Simulation summary

Crystal, Symmetry, Functional, Remark, net magnetic moment μ [μB/atom]
CoO12Rb2Te3, "R-3m, no. 166", r²SCANh, -, 0.06
CaN7OThY6, "P4/mmm, no. 123", r²SCAN+rVV10, -, 0.00
Au2Cu6Pd4Y, "Cm, no. 8", r²SCAN, -, 0.00
HgCd3Ge2S8, P-4, HSE06+D3, -, 0.00
BaCa2Cl6, "P-31m, no. 162", r²SCAN, -, 0.00
NaNbO3, "P2_12_12_1, no. 19", HSE06+D3, -, 0.00
In8Ga7SbP16, R3m, r²SCANh, -, 0.00
Pr3SbSe3, "R3c, no. 161", r²SCAN, 4f moments left out, 0.00
Ga2MgN4Sn, "Pmn2_1, no. 31", r²SCAN, -, 0.00
EuN2Si, "P2_1/c, no. 14", r²SCAN, -, 1.75
InS2Tl-II, "R-3m, no. 166", r²SCAN+rVV10, -, 0.00
MgNi7Ti4O16, R-3m, HSE, the magnetic order is undecided, 0.50